First-principles data

formula, symmetry, system, theory, tunnelling percent of conductivity
CaMnP4O12, #15, evaluated at temperature T = 300 K, r2SCAN+U, 36
SrNi2V2O8, #148, evaluated at temperature T = 300 K, r2SCAN+U, 21
LiMn(CO3)2, #2, evaluated at temperature T = 300 K, r2SCAN+U, 7